rev-vdW-DF2 run on B4 C4 Lu1 Y1 in #83 finished: DOS within ~0.4 eV of E_F = 0.165 states/eV per atom
HSE06 run on Cd1 Te2 Zn1 in #115, neutral V_Te defect, simulation box of 32 atoms finished: theoretical largest eigenvalue gap in the neighborhood of the Fermi level = 2.234 eV, theoretical E_LUMO − E_HOMO = 2.234 eV
PBEsol run on WFeCo2P2 in Pmn21, (100) surface, 3.6 Å film finished: average distance from each atom to its closest neighbor = 2.276 Å, vertical distance between the film's topmost and bottommost nuclei = 2.282 Å, shortest interatomic distance = 2.188 Å
PET-OMat-S (machine-learned potential) run on Ge1 Ni1 Pd1 Si1 in #26 finished: formation enthalpy = -0.41 eV/atom
HSE06@PBE run on Ge1 Si3(100) surface in #12, film thickness: 6.3 Å, termination: H finished: theoretical lowest direct band-gap energy E_dir = 2.084 eV
PBEsol run on Al1 B1 Sb2 in #160 finished: DOS within ~0.4 eV of E_F = 0.097 states/eV per atom
PBEsol run on Cu5 Pd1 in #12 (remark: doubtful: it includes the strain energy of another functional's geometry) finished: formation enthalpy = -0.04 eV/atom
PBEsol run on Al1 O3 Sc1(11-20) surface in #161, 10.2 Å thick film finished: VBM depth below vacuum = 6.68 eV
PBE0@PBE run on rock-salt AgCl(001) surface, 21.8 Å thick film finished: theoretical energy band gap = 3.17 eV; vs lab value: bulk AgCl (Fm-3m): band gap = 3.2 eV (indirect)
LDA run on Cd1 Mg1 O4 Zn2(11-20) surface in #156, 5.0 Å thick film (remark: doubtful: it includes the strain energy of another functional's geometry) finished: E_surf = 1.35 J/m^2
r²SCAN run on Cr1 Mo3 N4(10-10) surface in #164, 12.2 Å thick film (remark: doubtful) finished: theoretical energy band gap = 0.00 eV
PBEsol run on antifluorite Ir2P finished: DOS within ~0.4 eV of E_F = 0.356 states/eV per atom
PBE run on TaNbN2 in Pm, neutral N vacancy (next to 5 Ta), 24-atom cell finished: DOS within ~0.4 eV of E_F = 0.244 states/eV per atom
LDA run on C1 Mo1 Ti1(11-20) surface in #156, 7.5 Å thick film finished: DOS within ~0.2 eV of E_F = 0.799 states/eV per atom
PBE run on Cd1 Mg4 O5 in #71 finished: theoretical energy band gap = 2.22 eV
HSE06@PBE run on Ge4 S1 Se1 Te2 in #6, 2D form, 2-layer slab (remark: doubtful) finished: EA = 4.08 eV
r²SCAN run on Pb1 Se2 Ta1 in #187, W_Ta defect, with 11.1% tungsten finished: length of lattice vector a = 3.458 Å, unit-cell parameter c = 9.425 Å, ⟨d_NN⟩ (dopant site, 6-fold coordination) = 2.560 Å, ΔV_atom/V_atom = -0.312 %
PBEsol run on Cr2 Mo1 Si6 in #21, neutral Cr_Mo defect, simulation box of 36 atoms finished: mean radial shift ⟨Δr⟩ of the defect's first neighbours (negative if inward) = -0.041 Å, largest displacement of a host atom = 0.048 Å
MACE-MPA-0 (machine-learned potential) run on Hf1 Mo1 N2 in #187 finished: atomic volume = 11.0 Å³/atom
PBEsol run on N3 Nb2 Ta1(10-10) surface in #155, 5.9 Å thick film finished: work function = 4.13 eV
r2SCAN+D3(BJ) run on Ga1 In3 Se4 in #6, 2D form, 1-layer-thick film (remark: doubtful) finished: EA = 4.30 eV
MACE-MPA-0+D3(BJ) (machine-learned potential) run on ZrTiO4 in Pmn21, (100) surface, 5.8 Å film finished: E_surf = 0.48 J/m^2
HSE06@PBE run on As1 Na3 Se3 in #198 finished: theoretical largest eigenvalue gap in the neighborhood of the Fermi level = 2.916 eV, theoretical E_LUMO − E_HOMO = 2.916 eV
B3LYP run on alpha-quartz GeO2 in #154, neutral V_Ge defect, simulation box of 27 atoms finished: theoretical E_LUMO − E_HOMO = 2.816 eV, total magnetic moment per cell = 4 μB, largest local spin magnetic moment μ_spin = 0.860 μB